Simulation summary

- WSi (No. 129): PET-OMAD-S (machine-learned potential) elastic stiffness coefficient c44 192.9 GPa, Poisson's ratio (Voigt–Reuss–Hill average) 0.248, longitudinal sound velocity vl (polycrystalline) 5.766 km/s, polycrystalline shear wave velocity 3.337 km/s, θD from elastic constants 458.6 K
- LiClF2 (No. 194): PET-MAD-S 1.6 (machine-learned potential) (remark: doubtful: the cell is unstable against strain in DFT) elastic stiffness coefficient c11 51.53 GPa, elastic stiffness coefficient c12 15.33 GPa, elastic stiffness coefficient c13 21.12 GPa, elastic stiffness coefficient c33 163.3 GPa, elastic stiffness coefficient c44 -9.52 GPa
- GaAl2AsBi2 (No. 156): B3LYP (remark: doubtful: the k-mesh, or the interpolation on it, may be too coarse) calculated lowest direct bandgap 0.385 eV
- Sr2Ag (No. 58): DFT (PBEsol) bulk elastic modulus 19 GPa
- RuCoPbO6 (No. 149), at 8 GPa: DFT (PBEsol) near-Fermi-level density of states (DOS, window half-width ≈ 0.2 eV) 0.464 states/eV per atom, spin polarization around the Fermi energy 26.51 %, max. atomic spin moment ms 0.522 μB
- MgCN2 (R-3m): DFT (PBEsol) V/N 10.9 Å³/atom
- Cu2MgGeS2Te2 (Fmm2), on the lattice of Cu2CdGeS2Te2: optB88-vdW (remark: doubtful: the gap is so narrow that the bands may be crossed or inverted) calculated Eg 0.14 eV
- Sr2ZrAlO6 (No. 225): MACE-MPA-0 (machine-learned potential) lowest Γ-point phonon frequency excluding acoustic modes (imaginary reported as negative) -46.20 1/cm